DFT results

Formula & Case & Theory & Remark & Result \\
\hline
Si(111) with one Cl bonded to every outermost Si atom & etch step (*Si)3SiCl + HF(g) → (*Si)2SiClF + *SiH (HF breaking the Si-Si back bond), 1.15 nm² cell & HSE06-D3(BJ)//r²SCAN+rVV10 & r2SCAN+rVV10 missed its lab check on barriers; a higher saddle may lie on the way; other bonds change too & reaction barrier with respect to the adsorbed reactant 2.51 eV; apparent activation barrier relative to the separated reactants 2.38 eV; reverse barrier 1.98 eV \\
amorphous SiO2 with 4.1 OH/nm² & reaction O-H* + RuCp2 → O-Ru(C5H5)* + CpH (RuCp2 = bis(cyclopentadienyl)ruthenium), 1.45 nm² cell & r²SCAN+rVV10 & this method missed its lab check on barriers; one patch of a glass that a learned potential made; the adsorbed and transition states count from slightly different forms of the surface; the reference surface relaxed to a lower form; the slab has a lower form & energy barrier with respect to the adsorbed state 1.62 eV \\